Task: estimate the r2SCAN meta-GGA result for Co2Ni3Cu (P4/mmm).
Answer: absolute value of eQV_zz/h at the copper nucleus 3.88 MHz and position of the highest-frequency peak in the copper NQR spectrum 1.94 MHz

Task: estimate the r2SCAN meta-GGA result for CaMgNiH$_{4}$ (P2$_{1}$3).
Answer: energy separation between the two highest valence bands 0.00 eV